With G0W0@ωB97X-D3(BJ)//ωB97X-D3(BJ), we obtain for gaseous Ta(O)Me3 (name: trimethyloxotantalum) (remark: not checked against measurements) an ionisation energy of occupied level 1, counted from the highest, degenerate levels grouped of 10.4 eV, an ionisation energy of occupied level 2, counted from the highest, degenerate levels grouped of 11.5 eV, an ionisation energy of occupied level 3, counted from the highest, degenerate levels grouped of 11.7 eV, an ionisation energy of occupied level 4, counted from the highest, degenerate levels grouped of 11.8 eV, an ionisation energy of occupied level 5, counted from the highest, degenerate levels grouped of 13.9 eV and an ionisation energy of occupied level 6, counted from the highest, degenerate levels grouped of 14.3 eV.

With r2SCAN ΔSCF on r2SCAN+rVV10 geometries, we obtain for a C atom (bonded to 3 H and C; one of 4 alike) of intact adsorbed Si(OEt)4 on pristine MgO(100) (adsorption density 0.71 nm⁻²) (remark: its lab check passed, but had no case like this) a C 1s BE (vs. E_vac of the adsorbate-free surface, one-point calibration to experiment) of 289.66 eV.

Calculations on the reaction CH3C(O)2CHC(CH2)O* → CH3C(O)2CHC(CH)O* + H* on Ir(100) with rev-vdW-DF2 (remark: this method missed its lab check) yield an activation barrier relative to the adsorbed reactant of 0.65 eV.

Calculations on a complex of Mg on a lattice site and O on a lattice site in cubic diamond (carbon) (charge +2, spin 1, about C3v symmetry, nucleus: C with 4 C at 1.53 to 1.54 Å, 3.71 Å from the atom with the most spin, mean of 6 alike) with r2SCAN on HSE06 geometries yield a Voronoi spin population of the atom of 0.011 electrons.

Calculations on the gas-phase dissociative ionization e⁻ + Zr(OMe)4(OMe2) → Zr(OMe)4 + Me2O⁺ + 2 e⁻ with r2SCAN-D4//ωB97X-D3(BJ) (remark: not checked against measurements) yield a thermochemical threshold at 0 K of 9.91 eV.

With PBEsol ΔSCF on r2SCAN+rVV10 geometries, we obtain for a C atom (bonded to N and 2 C) of intact adsorbed aniline on (0001)-oriented hexagonal La2O3 with a hydroxylated surface carrying 10.0 OH sites per nm² (adsorption density 0.83 nm⁻²) (remark: not checked against measurements; one of several forms of this termination; the surface is metastable, as it has a lower form; a bond of the surface opens; a little less sure, as it converged slowly) a C 1s core-level shift (CLS) referenced to C bonded to N and 2 C atoms in gas-phase PhNH2 of -1.11 eV.

Calculations on an O atom (bonded to 1 In, 1 Ga and 2 Zn; 2.88 Å from the defect) at an O vacancy holding one H (charge +1; as H on metal; the missing O was bonded to 2 In and 1 Ga; nearest metals In at 2.1 Å, In at 2.3 Å, Ga at 2.7 Å, Zn at 3.0 Å and Ga at 3.2 Å) in a-In–Ga–Zn–O with cation ratio In:Ga:Zn = 2:1:3 with r2SCAN meta-GGA (remark: such values missed their lab check; a learned potential made the glass; includes a lasting rearrangement of the glass; the sign means little, as η is near 1) yield a ¹⁷O quadrupolar coupling constant C_Q of -3.24 MHz and a ηQ of 0.98.

With r2SCAN+rVV10, we obtain for the band of the Ga-C stretch of CH3 bonded to Ga (one mode per cell) at the reacting site after the step O-GaMe2* + H2O → O-GaMe(OH)* + CH4 (earlier: GaMe3 binds at O-H and loses Me as CH4) on amorphous InGaZnO4 with 6.9 OH per nm² (1.2 nm² cell) (remark: such values missed their lab check in r2SCAN+rVV10; one small patch, and a learned potential made the glass; the product may have lower forms) a harmonic wavenumber of 602 cm⁻¹ and a vibrational wavenumber in the harmonic approximation with hydrogen exchanged for deuterium of 559 cm⁻¹.